Computed values

Q: What does PBEsol give for rhombohedral ScNbC2 (R-3m, No. 166)?
A: The magnetization M is 0.00 μB/atom.

Task: estimate the r²SCAN result for cubic Be3CoSe4 (P-43m, No. 215).
Answer: magnetization M 0.00 μB/atom

Q: What does r²SCAN give for LiAlW4Si7N16 (R-3m)?
A: The magnetization M is 0.00 μB/atom.

Q: What does r2SCAN+U give for BaNi2F6 (P4/m)?
A: The magnetization M is 0.00 μB/atom.

Q: What does r²SCAN give for YTh2H6 (Immm)?
A: The magnetization M is 0.00 μB/atom.

Task: estimate the r²SCAN result for wurtz-kesterite Ag2CdSnS4.
Answer: magnetization M 0.00 μB/atom

Q: What does r2SCAN+U give for orthorhombic Cr3Rh2O12 (Pbcn, No. 60)?
A: The magnetization M is 0.00 μB/atom.

Q: What does r2SCAN+U give for triclinic Ag2CuO4 (P-1, No. 2)?
A: The magnetization M is 0.00 μB/atom.

Task: estimate the LDA result for monoclinic LiMg2Si4As7 (P2_1, No. 4).
Answer: magnetization M 0.00 μB/atom

Task: estimate the r²SCAN result for orthorhombic ordered K0.625Na0.25Li0.125Si (Pbca, No. 61).
Answer: magnetization M 0.00 μB/atom

Task: estimate the HSE06 result for rutile-type TeO2.
Answer: magnetization M 0.00 μB/atom

Q: What does r²SCAN give for rhombohedral BaSrSiO3(CN2) (R3c, No. 161)?
A: The magnetization M is 0.00 μB/atom.